At the PBEsol on rescaled r2SCAN geometries level, Ta (No. 229) (remark: not checked against measurements) shows an area-normalised bulk conductance in the ballistic limit ([111] direction, 300 K) of 1.80 ×10¹⁵ S/m².
According to r2SCAN-D4//ωB97X-D3(BJ), gaseous TiF4(CO) (name: carbonyltetrafluorotitanium) (remark: not checked against measurements; DFT may falsely share the charge between the ion's pieces) has an adiabatic IP (cation fragments into a weakly bound complex) of 11.94 eV.
At the HSE06-D3(BJ)//r2SCAN+rVV10 level, trimethoxy(phenyl)silane adsorbed on amorphous Al2O3 with 7.2 OH/nm² (2.22 nm² cell) (remark: not checked against measurements; one patch of a glass that a learned potential made; the slab has a lower form) shows a molecular adsorption energy, E(surface + molecule) − E(surface) − E(molecule) of -1.70 eV.
At the PBE0-D3(BJ) level, the gas-phase reaction Zr(OiPr)4 + HF → ZrF(OiPr)3 + iPrOH shows a magnitude of the imaginary frequency at the transition state of 162 cm⁻¹, a transition-state F-H bond length (bond being broken) of 1.066 Å, a transition-state Zr-O bond length (bond being broken) of 2.090 Å, a TS O-H bond distance (bond being made) of 1.293 Å and a TS Zr-F bond distance (bond being made) of 2.398 Å.
At the transition-state theory on rev-vdW-DF2//r2SCAN+rVV10 level, the ligand transfer F* + AlCl(CH3)2 → CH3* + AlFCl(CH3), which hands CH3 to a top Hf atom (originally bonded to 5 F and 3 O) on m-HfO2(-111) fluorinated to 18.3 F per nm² (1.31 nm² cell) (remark: r2SCAN+rVV10 missed its lab check on barriers; a higher saddle may lie on the way; other bonds change too; the barrier may be largely the molecule's release from another site; the products lie above the transition state; the starting site has a lower form; the surface is metastable, as it has a lower form) shows a log10 of the rate per vacant site in s⁻¹ for barrier crossing from the gas phase, 1 Torr and 150 °C of -1.0, a log10 of the rate per vacant site in s⁻¹ for barrier crossing from the gas phase, 1 Torr and 250 °C of -1.0, a log10 of the rate per vacant site in s⁻¹ for barrier crossing from the gas phase, 1 Torr and 350 °C of -0.9, a log10 of the rate constant (s⁻¹) from the adsorbed state at 150 °C of -0.8, a log10 of the rate constant (s⁻¹) from the adsorbed state at 250 °C of 1.7 and a log10 of the rate constant (s⁻¹) from the adsorbed state at 350 °C of 3.3.
At the rev-vdW-DF2 level, CH2C(O)N* → CH2* + NCO* on Cu(111) (remark: this method missed its lab check) shows a barrier height from the adsorbed reactant to the transition state of 0.78 eV.
According to r2SCAN on r2SCAN+rVV10 geometries, gadolinium replacing hafnium paired with a vacancy of oxygen at the 180-degree domain wall on (010) in polar orthorhombic (Pca21) Hf0.5Zr0.5O2 (with the tetragonal pattern reversed and the polar layers in register, which is locally Pbca, cations ordered in planes that alternate along c, charge +1, defect at (0, 0, 0) and (0.25, -0.25, -0.25) of the non-polar parent's cell, 3-fold O site, one defect per 53 Å² of wall, wall moving with oxygen crossing the cation plane) (remark: not checked against measurements; the defect partly reverses its neighbours; the defect changes its form as the wall passes; a layer can be half reversed, so the wall's places are only nominal; the defect's form is only metastable; a well on the path isn't counted; uncorrected for its images' field, which can attract the wall) has an E_a for the wall step through the defect, easier direction of 1.075 eV, a domain-wall step barrier through the defect, harder direction of 1.229 eV, a highest overall energy barrier for domain-wall motion past the defect in the easier direction of 1.276 eV and a maximum cumulative energy rise as the domain wall passes the defect, harder direction of 1.506 eV.
According to r2SCAN ΔSCF on HSE06 geometries, an In atom (bonded to 5 O at 2.04 to 2.26 Å; 1.4 Å into the amorphous InGaZnO4 from the interface) in a stack of amorphous HfO2 film on amorphous InGaZnO4 (remark: atoms' shifts narrowly missed their lab check; one small model of the interface) has an In 3d core-level shift with respect to the mean binding energy in the a-InGaZnO4 interior of -0.22 eV.